First-principles data

Task: estimate the r2SCAN on r2SCAN+rVV10 geometries result for free-standing wz-GaN(0001) (bulk space group P6_3mc, thickness of 7 cation layers) (2×2 periodicity with 3 × (OH⁻ on the positive-polarization face + H⁺ on the negative-polarization face), Y_Ga doping of 1 per 35 Å² cell in the outermost cation layer at the negative-polarization face) (remark: not checked against measurements; sensitive to the arrangement of H).
Answer: dopant-induced shift in the vacuum-level step ΔE_vac (P+ surface minus P− surface) -0.33 eV